Within PET-OMat-S (machine-learned potential), a V_Si⁰ center (site 1 of 4) in Ni₃PtTi₄Si₄ (Pm) (24-atom host supercell, chemical potentials taken from the elemental phases) is found to have an energy of formation of 3.4 eV.
Within r2SCAN+rVV10, a Snᵢ⁰ center in SnSi₃Ge₄ (P3m1) (32-atom host supercell, chemical potentials taken from the elemental phases) is found to have an energy of formation of 2.6 eV.
A neutral Zr vacancy in ZrN (P63/mmc) (36-atom cell, N-rich) was studied in PET-OMat-S (machine-learned potential), where its energy of formation equals 0.5 eV.
Within DFT (PBEsol), a V_O⁰ center in calcite-type gallium orthoborate (R3̄c) (40-atom host supercell, chemical potentials taken from the elemental phases) is found to have an energy of formation of 6.0 eV.
A neutral Se vacancy (site 5 of 7) in W4Se7Te (P3m1) (36-atom cell, from the pure elements) was studied in PBE+D3(BJ), where its energy of formation equals 3.1 eV.
Within LAK, a Si_Ge⁰ center in SnGe₂Si₃N₈ (C2) (28-atom host supercell, chemical potentials taken from the elemental phases) (remark: doubtful: it includes the strain energy of another functional's geometry) is found to have an energy of formation of -2.4 eV.
Within DFT-LDA, a V_Ga⁰ center in Al₃GaN₄ (P3m1) (in-plane strain: +3% biaxial, plane: (0001), cell size: 32 atoms, μ_i = μ_i(pure element)) (remark: doubtful: it includes the strain energy of another functional's geometry) is found to have an energy of formation of 7.7 eV.
Within PBE+D3(BJ), a V_Br⁰ center in SiS2-type beryllium dibromide (30-site supercell, μ_Be at the Be-rich limit) is found to have an energy of formation of 2.2 eV.
An Oᵢ⁰ center in Al₃Ga₂Sb₅ (R3m) (30-atom host supercell, chemical potentials taken from the elemental phases) was studied in DFT (PBE) (remark: doubtful), where its energy of formation equals -2.4 eV.
A V_Sn⁰ center in Sn₂SSe (R3̄m) (28-atom host supercell, chemical potentials taken from the elemental phases) was studied in DFT (PBEsol) (remark: doubtful), where its energy of formation equals 0.9 eV.
Within DFT (PBE), a V_S⁰ center (site 3 of 3) in Mo₃WS₃Se₅ (P3m1) (36-atom host supercell, chemical potentials taken from the elemental phases) (remark: doubtful: it includes the strain energy of another functional's geometry) is found to have an energy of formation of 3.0 eV.
A neutral Ge interstitial in Ge3Si (P63mc) (32-atom cell, Ge-rich) was studied in DFT (PBE) (remark: doubtful), where its energy of formation equals 3.0 eV.
Within DFT (PBE), a V_Mg⁰ center in MgGeTi₂O₆ (R3) (40-atom host supercell, chemical potentials taken from the elemental phases) is found to have an energy of formation of 3.3 eV.
Within RPBE, a neutral Si interstitial in Co3NiSi8 (Pmmm) (24-atom cell, from the pure elements) (remark: doubtful: it includes the strain energy of another functional's geometry) is found to have an energy of formation of 3.5 eV.
A V_Te⁰ center in Cd₂TeSe (P4̄m2) (32-atom host supercell, chemical potentials taken from the elemental phases) was studied in DFT (r2SCAN), where its energy of formation equals 2.6 eV.
Within DFT-LDA, a Ge_Mg⁰ center (site 1 of 2) in TiMg₂GeO₆ (R3) (40-atom host supercell, chemical potentials taken from the elemental phases) (remark: doubtful: it includes the strain energy of another functional's geometry) is found to have an energy of formation of 4.1 eV.
A V_Al⁰ center (site 3 of 3) in Al₂Mg (Cmmm) (36-site supercell, μ_Mg at the Mg-rich limit) was studied in DFT (PBEsol) (remark: doubtful: it includes the strain energy of another functional's geometry), where its energy of formation equals 0.8 eV.
A neutral F interstitial in WMoS2Se2 (P-6m2) (24-atom cell, from the pure elements) was studied in DFT-LDA (remark: doubtful: it includes the strain energy of another functional's geometry), where its energy of formation equals 0.1 eV.
A S_W⁰ center (site 1 of 4) in W₄SSe₇ (P3m1) (36-atom host supercell, chemical potentials taken from the elemental phases) was studied in rev-vdW-DF2, where its energy of formation equals 4.6 eV.
Within MACE-MPA-0 (machine-learned potential), a Be_Zn⁰ center in ZnBeS₂ (P3m1) (in-plane strain: -3% biaxial, plane: (0001), cell size: 36 atoms, μ_i = μ_i(pure element)) is found to have an energy of formation of -0.9 eV.
Within revPBE+D3(BJ), a V_P⁰ center in Al₃PAs₂ (P3m1) (24-atom host supercell, chemical potentials taken from the elemental phases) is found to have an energy of formation of 4.0 eV.
Within PET-MAD-S 1.6 (machine-learned potential), a S_Ge⁰ center in ZrHfGe₂S₂ (P4mm) (24-atom host supercell, chemical potentials taken from the elemental phases) is found to have an energy of formation of -0.1 eV.
Within DFT (PBE), a V_Ga⁰ center (site 3 of 3) in Al₃Ga₃As₅Sb (P3m1) (36-atom host supercell, chemical potentials taken from the elemental phases) (remark: doubtful) is found to have an energy of formation of 3.2 eV.
A Hᵢ⁰ center in Sb₄Se₃Te₃ (P1̄) (30-atom host supercell, chemical potentials taken from the elemental phases) was studied in PET-MAD-S 1.6+D3(BJ) (machine-learned potential), where its energy of formation equals 0.8 eV.